According to r2SCAN+rVV10, monoclinic Fr₂Li₂P₂S₆ [C2/m] has a distance between the nearest phosphorus and sulfur atoms of 2.03 Å, a distance between the nearest lithium and sulfur atoms of 2.44 Å and a distance between the nearest francium and sulfur atoms of 3.60 Å. At the DFT (r2SCAN) level, tetragonal intermetallic NiPd₃Cu₄ [P4/mmm] shows a nickel electric field gradient (V_zz) of -7.32 ×10²¹ V/m², a (V_xx − V_yy)/V_zz at the Ni site of 0.00, a Ni quadrupolar coupling constant C_Q (absolute value) of 28.7 MHz and a highest Ni NQR frequency of 14.3 MHz. According to hybrid DFT (HSE06), orthorhombic strontium yttrium titanium nitride SrY₂TiN₄ [Cmcm] has a theoretical E_g (direct) of 2.72 eV and a theoretical E_g^SOC of 2.31 eV. At the r2SCAN+U+rVV10 level, triclinic Ni(H₃PO₄)₂(H₂PO₄)₂ [P1̄] shows a formation energy from the elements of -1.7 eV atom⁻¹.